First-principles data

Ti2CrAg (P4/mmm) / PBEsol / electronic DOS in a window of about ±0.2 eV centered on the Fermi energy 0.914 states/eV per atom / mean Fermi speed 3.042 10⁵ m/s / Hill shear modulus 33.90 GPa / Hill Young's modulus E_H 94.12 GPa / elastic stiffness c11 232.7 GPa / elastic stiffness c12 95.49 GPa
CrPd₃ intermetallic (No. 139), -0.8% biaxial strain parallel to (001) / WC / electronic DOS in a window of about ±0.2 eV centered on the Fermi energy 1.304 states/eV per atom / spin polarisation near the Fermi level 54.11 % / largest local spin magnetic moment μ_spin 2.660 μ_B